Computed values

When a vacancy on the Si site near the SiO2-on-4H-SiC(11-20) interface (0.7 Å from interface 2 inside the 4H-SiC, coordinated by 3 C and 1 O) is calculated with HSE06 (remark: one site in one model; the defect moves or rebonds away from this site; includes a wider rearrangement of the stack; its rebonding leaves an atom further out short of a bond; this method missed its lab check), the defect level (-1/-2) above EV of a-SiO2 is 4.77 eV and the trap level (-1/-2) below EC of a-SiO2 is 2.70 eV.